Crystal, System, Method, Remark, a_iso(²⁷Al) [MHz], b(²⁷Al) = (A_∥ − A_iso)/2 [MHz]
w-aluminum nitride, "complex of a zirconium dopant on an aluminum site and a hafnium dopant on an aluminum site (Zr_Al–Hf_Al), charge -1, spin 1/2, about Cs symmetry, nucleus: Al with 4 N at 1.80 to 1.92 Å, 3.22 Å from the atom with the most spin, mean of 2 alike", r2SCAN on HSE06 geometries, the isotropic part lacks core polarization, 26.2, 1.51
sapphire (aluminum oxide), "complex of a zirconium dopant on an aluminum site and a chlorine dopant on an oxygen site (Zr_Al–Cl_O), charge +1, spin 1/2, about C1 symmetry, nucleus: Al with 5 O at 1.77 to 2.03 Å and 1 Cl at 2.13 Å, 4.09 Å from the atom with the most spin", r2SCAN on HSE06 geometries, the isotropic part lacks core polarization, 38.3, 2.04